DFT results

| crystal | case | method | remark | result |
|---|---|---|---|---|
| gas-phase reaction AlH2(CH3CH(CH3)O) → AlH(CH3CH(CH3)O) + H | - | r2SCAN+rVV10//PBE0-D3(BJ) | not checked against measurements | ΔH_rxn at 298 K 335.6 kJ mol⁻¹ |
| exchange reaction Nb(CH₃O)₅(g) + Si₂H₆(g) → NbH(CH₃O)₄(g) + CH₃OSiH₂SiH₃(g) | - | r2SCAN-D4//ωB97X-D3(BJ) | not checked against measurements | heat of reaction ΔH at 298 K 47.2 kJ mol⁻¹ |
| gas-phase reaction HfEt(NMe2)3 → HfH(NMe2)3 + C2H4 | - | r2SCAN-D4//PBE0-D3(BJ) | not checked against measurements | heat of reaction at 298 K (ΔH, negative if exothermic) 121.1 kJ mol⁻¹ |
| gas-phase reaction WF6 + SiH(NH2)3 → WHF5 + SiF(NH2)3 | second reactant: a molecular model of a hydride on nitride; surface modeled: silicon nitride | ωB97M-V//ωB97X-D3(BJ) | not checked against measurements | heat of reaction ΔH at 298 K 1.3 kJ mol⁻¹; Gibbs free energy of reaction at 100 °C and 1 bar -12.0 kJ mol⁻¹; Gibbs free energy of reaction at 200 °C and 1 bar -15.1 kJ mol⁻¹; Gibbs free energy of reaction at 300 °C and 1 bar -18.1 kJ mol⁻¹; Gibbs free energy of reaction at 400 °C and 1 bar -21.1 kJ mol⁻¹ |
| the gas-phase silylation CrO2Cl2 + Si2H6 → CrO2(SiH3)Cl + SiH3Cl | - | PBE0-D3(BJ)//ωB97X-D3(BJ) | not checked against measurements; a species has a lower, rearranged form | heat of reaction ΔH at 298 K -39.4 kJ mol⁻¹ |
| gas-phase addition pathway from MoO₂Cl₂ + H₂ to Mo(OH)₂Cl₂ | - | CCSD(T)//ωB97X-D3(BJ) | not checked against measurements | heat of reaction ΔH at 298 K 51.6 kJ mol⁻¹ |
| exchange reaction CuI(g) + BH₃(g) → CuH(g) + BH₂I(g) | - | PW6B95-D3(BJ)//ωB97X-D3(BJ) | not checked against measurements | heat of reaction ΔH at 298 K 89.2 kJ mol⁻¹ |
| gas-phase silylation reaction Al(CH₃)₂Cl + SiH₂Cl₂ → Al(SiHCl₂)(CH₃)₂ + HCl | - | PBE0-D3(BJ)//ωB97X-D3(BJ) | not checked against measurements | heat of reaction ΔH at 298 K 155.5 kJ mol⁻¹ |
| protonolysis reaction TiI₄(g) + HCOOH(g) → Ti(HCOO)I₃(g) + HI(g) | - | ωB97M-V//ωB97X-D3(BJ) | this method missed its lab check on transition metals' reaction enthalpies | heat of reaction ΔH at 298 K 9.1 kJ mol⁻¹; Gibbs free energy of reaction at 100 °C and 1 bar 8.9 kJ mol⁻¹; Gibbs free energy of reaction at 200 °C and 1 bar 8.6 kJ mol⁻¹; Gibbs free energy of reaction at 300 °C and 1 bar 8.0 kJ mol⁻¹; Gibbs free energy of reaction at 400 °C and 1 bar 7.3 kJ mol⁻¹ |
| the gas-phase reaction Al(CH3CH(CH3)O)(CH3)2 + Si(OH)(CH3)(OSiH3)2 → Al(OSi(CH3)(OSiH3)2)(CH3)2 + CH3CH(CH3)OH | second reactant: a molecular model of a silanol beside a methyl; surface modeled: a low-k organosilicate | PW6B95-D3(BJ)//ωB97X-D3(BJ) | not checked against measurements; the pair has a much lower bound form, so the molecule may stay on the site instead; the new group bends back onto the metal, which a surface may not allow | heat of reaction ΔH at 298 K -39.2 kJ mol⁻¹ |
| vapor-phase reaction of Rh(CH₂CHCH₂)₃ with SiH₃N(CH₃)₂ to form Rh(CH₂CHCH₂)₂(N(CH₃)₂) and SiH₃CH₂CHCH₂ | - | PBE0-D3(BJ)//ωB97X-D3(BJ) | not checked against measurements | heat of reaction ΔH at 298 K 121.8 kJ mol⁻¹ |
| gas-phase reaction AsH2(NiPr2) → AsH + HNiPr2 | - | ωB97M-V//PBE0-D3(BJ) | not checked against measurements | heat of reaction at 298 K (ΔH, negative if exothermic) 108.7 kJ mol⁻¹; Gibbs free energy of reaction at 298 K and 1 bar 61 kJ mol⁻¹; Gibbs free energy of reaction at 500 K and 1 bar 28 kJ mol⁻¹; Gibbs free energy of reaction at 700 K and 1 bar -3 kJ mol⁻¹ |
| gas-phase reaction SiH3(nBu) → SiH4 + C4H8 | C4H8: 1-butene | ωB97M(2)//PBE0-D3(BJ) | not checked against measurements | heat of reaction at 298 K (ΔH, negative if exothermic) 115.3 kJ mol⁻¹ |
| gas-phase abstraction Cu(iPr-amd) + OH → Cu(CH3CH(CH2)NC(CH3)NCH(CH3)CH3) + H2O | iPr-amd: N,N'-diisopropylacetamidinate | r2SCAN-D4//ωB97X-D3(BJ) | the same calculation in ωB97M-V missed its lab check on transition metals' reaction enthalpies | heat of reaction ΔH at 298 K -134.7 kJ mol⁻¹ |
| gas-phase reaction SiCl(CH3)3 → SiCl(CH2)(CH3)2 + H | - | optB88-vdW//PBE0-D3(BJ) | not checked against measurements | ΔH_rxn at 298 K 418.7 kJ mol⁻¹ |
| the gas-phase reaction MoCl5 + SiH(NH2)3 → MoHCl4 + SiCl(NH2)3 | second reactant: a molecular model of a hydride on nitride; surface modeled: silicon nitride | ωB97M-V//ωB97X-D3(BJ) | not checked against measurements | heat of reaction ΔH at 298 K -71.8 kJ mol⁻¹; Gibbs free energy of reaction at 100 °C and 1 bar -76.3 kJ mol⁻¹; Gibbs free energy of reaction at 200 °C and 1 bar -77.4 kJ mol⁻¹; Gibbs free energy of reaction at 300 °C and 1 bar -78.3 kJ mol⁻¹; Gibbs free energy of reaction at 400 °C and 1 bar -79.3 kJ mol⁻¹ |